cubic TiNb (Pm-3m, no. 221) by MS0 => density of electronic states g(E) within roughly 0.2 eV on either side of the Fermi level 1.992 states/eV per atom, Fermi velocity averaged over the Fermi surface 3.877 10⁵ m/s
rhombohedral YZrP<sub>2</sub>(10-10) surface (R-3m, no. 166), 11.0 Å slab by SOGGA => density of electronic states g(E) within roughly 0.2 eV on either side of the Fermi level 0.519 states/eV per atom
tetragonal W<sub>8</sub>Mo(110) surface (I4/mmm, no. 139), 6.7 Å slab by HSE06 => density of electronic states g(E) within roughly 0.2 eV on either side of the Fermi level 0.672 states/eV per atom
orthorhombic nickel monosilicide(110) surface (Pmmn, no. 59), 8.8 Å slab by r2SCAN+rVV10 => density of electronic states g(E) within roughly 0.2 eV on either side of the Fermi level 0.236 states/eV per atom
rhombohedral Fe<sub>3</sub>Ga<sub>2</sub>(10-11) surface (R-3m, no. 166), 16.7 Å slab by r2SCAN => density of electronic states g(E) within roughly 0.2 eV on either side of the Fermi level 0.541 states/eV per atom, spin polarization near E<sub>F</sub> -28.33 %, largest single-site spin moment (m<sub>max</sub>) 2.878 μ_B
rhombohedral trinickel disulphide(0001) surface (R32, no. 155), 4.7 Å slab by LDA => density of electronic states g(E) within roughly 0.2 eV on either side of the Fermi level 1.237 states/eV per atom
Y2NiN2 (I4/mmm), (001) surface, 11.9 Å film by PBEsol => density of electronic states g(E) within roughly 0.2 eV on either side of the Fermi level 0.404 states/eV per atom
SrScPt2Ga2 (P-3m1), (11-20) surface, 8.8 Å film by PBEsol => density of electronic states g(E) within roughly 0.2 eV on either side of the Fermi level 0.698 states/eV per atom
orthorhombic CaRu<sub>2</sub>CP(100) surface (Cmcm, no. 63), 3.8 Å slab by r2SCAN => density of electronic states g(E) within roughly 0.2 eV on either side of the Fermi level 0.585 states/eV per atom
tetragonal MgZr<sub>4</sub>Rh<sub>5</sub>(110) surface (P4/mmm, no. 123), 9.2 Å slab by HSE06 => density of electronic states g(E) within roughly 0.2 eV on either side of the Fermi level 0.438 states/eV per atom
L12 TiIr<sub>3</sub>(111) surface, 6.6 Å slab by HSE06 => density of electronic states g(E) within roughly 0.2 eV on either side of the Fermi level 0.709 states/eV per atom
SrCuMnGe2 (I-4m2), (100) surface, 6.3 Å film by HISS => density of electronic states g(E) within roughly 0.2 eV on either side of the Fermi level 0.242 states/eV per atom, largest single-site spin moment (m<sub>max</sub>) 4.202 μ_B